Simulation summary

amorphous InGaZnO4 with a low mass density of 5.53 g cm⁻³, In atom (bonded to 6 O; 2.72 Å from the defect) at an O vacancy holding two H (charge +2; as one H on metal and a hydroxyl; the missing O was bonded to 1 In and 2 Ga; nearest metals Ga at 1.7 Å, In at 2.2 Å, Ga at 2.5 Å, Zn at 3.0 Å and Ga at 3.5 Å)
functional: r²SCAN
remark: not checked against measurements; a learned potential made the glass; without the cell's charged background, about 0.2 eV higher per unit of positive charge; with the core hole its sign may differ
initial-state In 1s binding-energy shift (relative to its element's mean in the defect-free film): 0.25 eV
initial-state In 1s binding-energy shift (relative to the same atom without the defect): 0.20 eV